Calculated properties

## Sn₅SrTe₆ (010) in C2/m, 13.5 Å film
HISS results
calculated bandgap energy: 0.9 eV

## zinc-blende OZn, Co-for-Zn substitution (Co_Zn), 1 in 16
r2SCAN results
M_tot per cell: 3.032 μ_B
max. atomic spin moment ms: 2.608 μ_B